At the DFT-PBEsol level, Hg2SSe [Cm] shows an average distance from the Hg site to its 4 nearest neighbors of 2.607 Å. According to DFT-PBEsol, VTi3O8 [Cm] (-3% biaxial strain in (001), no Poisson relaxation) has a highest spin magnetic moment among all atomic sites of 0.584 μ_B, a strain energy of 31.50 meV atom⁻¹ and a half-trace of the in-plane stress tensor (compression negative) of -15.07 GPa. According to SevenNet-0 (machine-learned potential), silver telluride (Ag2Te) [I4/mmm] has an energy relative to the P21/c phase of 15.13 meV atom⁻¹. According to PBEsol+D3, In4SeS3 [P1] (-0.75% biaxial strain in the (001) plane) has a CBM effective mass of 0.28 m0.